Calculated properties

Task: estimate the RPBE on r2SCAN geometries result for Bi replacing Mo in hexagonal MoP [P-6m2] (remark: not checked against measurements).
Answer: solution energy (against bulk Bi and bulk Mo) 5.76 eV

Task: estimate the r2SCAN on r2SCAN+rVV10 geometries result for one H2O molecule in amorphous LaAlO3 (at one cell's lowest site, centred 2.27 Å from the nearest atom of the undisturbed glass, closest contact H to O 1.53 Å) (remark: not checked against measurements; a learned potential made the glass; for the intact gas, which may also react with the glass).
Answer: solution energy (from the free gas, negative if bound) -0.81 eV

Task: estimate the RPBE on r2SCAN geometries result for Fe replacing Si in hexagonal TaSi2 [P6_222] (remark: not checked against measurements).
Answer: solution energy (against bulk Fe and bulk Si) 1.02 eV

Q: What does r2SCAN on r2SCAN+rVV10 geometries give for one N2 molecule in amorphous-phase InGaZnO4 (at one cell's lowest site, centred 2.12 Å from the nearest atom of the undisturbed glass, closest contact N to Zn 2.06 Å) (remark: not checked against measurements; a learned potential made the glass; bonds of the glass change)?
A: The solution energy (from the free gas, negative if bound) is 1.38 eV.

Q: What does r²SCAN give for Au replacing Si in hexagonal Pd2Si [P-62m] (the lowest of the inequivalent sites) (remark: not checked against measurements)?
A: The solution energy (against bulk Au and bulk Si) is 1.80 eV.

Task: estimate the optB86b-vdW on r2SCAN geometries result for Zr replacing Si in tetragonal WSi2 [I4/mmm] (rich limits set by the pure elements or spontaneous vacancies, ignoring other compounds) (remark: not checked against measurements; may not be converged with the cell's size).
Answer: solution energy (W-rich, Zr from bulk Zr) 1.64 eV and solution energy (Si-rich, Zr from bulk Zr) 2.10 eV

Task: estimate the PBEsol on r2SCAN geometries result for Pd on Nb's site in NbB2 [P6/mmm] (remark: not checked against measurements).
Answer: solution energy (against bulk Pd and bulk Nb) 3.04 eV

Q: What does RPBE on r2SCAN geometries give for Cr on Nb's site in NbSi2 [P6222] (remark: not checked against measurements)?
A: The solution energy (against bulk Cr and bulk Nb) is 1.27 eV.

Q: What does PBEsol on r2SCAN geometries give for Au replacing C in trigonal W2C [P-31m] (the lowest of the inequivalent sites, rich limits set by the pure elements or spontaneous vacancies, ignoring other compounds) (remark: not checked against measurements)?
A: The solution energy (W-rich, Au from bulk Au) is 5.91 eV and the solution energy (C-rich, Au from bulk Au) is 6.12 eV.

Q: What does optB86b-vdW on r2SCAN geometries give for Mn replacing B in hexagonal TiB2 [P6/mmm] (remark: not checked against measurements; may not be converged with the cell's size)?
A: The solution energy (against bulk Mn and bulk B) is 5.87 eV.

Task: estimate the HSE06 on r2SCAN geometries result for an Rh atom dissolved interstitially in amorphous La2O3 (charge 0, mean over cells' lowest sites) (remark: not checked against measurements; a learned potential made the glass; the glass settled further in some cells; an electronic state is unsure).
Answer: solution energy (against a free Rh atom) -2.89 eV

Q: What does r²SCAN give for an extra Zn atom in amorphous Ti42Si8N50 (relaxed from the largest voids, mean over sites) (remark: not checked against measurements; a learned potential made the glass; the glass settled further at some sites)?
A: The solution energy (against bulk Zn) is 0.60 eV.

Task: estimate the r²SCAN result for Sn replacing Ta in hexagonal TaN [P-6m2] (remark: not checked against measurements).
Answer: solution energy (against bulk Sn and bulk Ta) 5.38 eV

Task: estimate the r2SCAN+rVV10 on rescaled r2SCAN geometries result for an interstitial O atom in orthorhombic ZrSi2 [Cmcm] (most stable site, O next to 1 Si and 1 Zr, O taken from H2O with release of H2) (remark: not checked against measurements).
Answer: solution energy (without zero-point energy) 0.97 eV and solution energy (with zero-point energy from r2SCAN) 0.75 eV

Task: estimate the DD-PBE0 on r2SCAN geometries result for an Ir atom dissolved interstitially in amorphous Y2O3 (charge +2, Fermi level at mid-gap, mean over cells' lowest sites) (remark: not checked against measurements; a learned potential made the glass; the glass settled further in some cells).
Answer: solution energy (against a free Ir atom) -5.12 eV

Q: What does RPBE on r2SCAN geometries give for an interstitial Pt atom in hexagonal V2AlC [P6_3/mmc] (remark: not checked against measurements)?
A: The solution energy (against bulk Pt) is 1.55 eV.

Q: What does r2SCAN on r2SCAN+rVV10 geometries give for one CH4 molecule in amorphous-phase GeSe2 (at one cell's lowest site, centred 3.61 Å from the nearest atom of the undisturbed glass, closest contact H to Se 3.09 Å) (remark: not checked against measurements; a learned potential made the glass)?
A: The solution energy (from the free gas, negative if bound) is -0.06 eV.

Task: estimate the optB86b-vdW on r2SCAN geometries result for Nb replacing Al in cubic AuAl2 [Fm-3m] (remark: not checked against measurements).
Answer: solution energy (against bulk Nb and bulk Al) 1.83 eV

Q: What does DD-PBE0 on r2SCAN geometries give for an extra Mo atom in amorphous SiO2 of low density (charge +1, Fermi level at mid-gap, mean over cells' lowest sites) (remark: not checked against measurements; the glass is a bond-switching model)?
A: The solution energy (against a free Mo atom) is -1.97 eV.

Task: estimate the r²SCAN result for Pt on Al's site in NbAl3 [I4/mmm] (the lowest of the inequivalent sites, rich limits set by the pure elements or spontaneous vacancies, ignoring other compounds) (remark: not checked against measurements).
Answer: solution energy (Nb-rich, Pt from bulk Pt) -1.19 eV and solution energy (Al-rich, Pt from bulk Pt) -0.55 eV

Task: estimate the r²SCAN result for one Cl atom captured by the Si monovacancy in cubic CoSi [P2_13] (Cl next to 7 Co and 3 Si, including the vacancy's formation, Cl taken from Cl2 gas, removed Si referred to the pure element) (remark: not checked against measurements).
Answer: solution energy (without zero-point energy) 4.73 eV and solution energy (with zero-point energy) 4.77 eV

Q: What does PBEsol on r2SCAN geometries give for interstitial Cu in TiSi [Pnma] (remark: not checked against measurements)?
A: The solution energy (against bulk Cu) is 2.53 eV.

Task: estimate the RPBE on r2SCAN geometries result for La on Si's site in Ni3Si [Pm-3m] (rich limits set by the pure elements or spontaneous vacancies, ignoring other compounds) (remark: not checked against measurements).
Answer: solution energy (Ni-rich, La from bulk La) 1.29 eV and solution energy (Si-rich, La from bulk La) 2.99 eV

Q: What does PBEsol on r2SCAN geometries give for an extra Rh atom in PSG with P:Si = 1:8 (charge -1, Fermi level at mid-gap, mean over cells' lowest sites) (remark: not checked against measurements; the glass is a bond-switching model)?
A: The solution energy (against bulk Rh) is 4.32 eV and the solution energy (against a free Rh atom) is -2.35 eV.

Q: What does optB86b-vdW on r2SCAN geometries give for Cd replacing Nb in trigonal Nb2N [P-31m] (remark: not checked against measurements)?
A: The solution energy (against bulk Cd and bulk Nb) is 3.13 eV.

Q: What does r²SCAN give for Hf replacing Ta in trigonal Ta2C [P-3m1] (remark: not checked against measurements)?
A: The solution energy (against bulk Hf and bulk Ta) is -0.09 eV.

Task: estimate the r²SCAN result for an interstitial W impurity in hydrogenated silicon carbonitride dielectric (amorphous SiCN:H, [H] = 39 at.%) (charge +2, Fermi level at mid-gap, mean over cells' lowest sites) (remark: not checked against measurements; the glass is a bond-switching model; the glass settled further in some cells).
Answer: solution energy (against bulk W) 6.02 eV and solution energy (against a free W atom) -1.90 eV

Q: What does RPBE on r2SCAN geometries give for Pd on C's site in TaC [Fm-3m] (remark: not checked against measurements)?
A: The solution energy (against bulk Pd and diamond) is 3.93 eV.

Q: What does r²SCAN give for In replacing vanadium in trigonal V2N [P-31m] (rich limits set by the pure elements or spontaneous vacancies, ignoring other compounds) (remark: not checked against measurements)?
A: The solution energy (V-rich, In from bulk In) is 4.21 eV and the solution energy (N-rich, In from bulk In) is 2.57 eV.

Task: estimate the PBE0-D3(BJ) on r2SCAN+rVV10 geometries result for one Kr atom in amorphous-phase ZrSiO4 (at one cell's lowest site, centred 2.41 Å from the nearest atom of the undisturbed glass, closest contact Kr to O 2.69 Å) (remark: not checked against measurements; a learned potential made the glass).
Answer: solution energy (from the free gas, negative if bound) 0.77 eV

Q: What does r²SCAN give for Sb replacing Al in cubic ScAl [Pm-3m] (rich limits set by the pure elements or spontaneous vacancies, ignoring other compounds) (remark: not checked against measurements)?
A: The solution energy (Sc-rich, Sb from bulk Sb) is -0.68 eV and the solution energy (Al-rich, Sb from bulk Sb) is 0.30 eV.

Q: What does RPBE on r2SCAN geometries give for La on Ir's site in IrSi [Pnma] (rich limits set by the pure elements or spontaneous vacancies, ignoring other compounds) (remark: not checked against measurements)?
A: The solution energy (Ir-rich, La from bulk La) is 2.61 eV and the solution energy (Si-rich, La from bulk La) is 1.28 eV.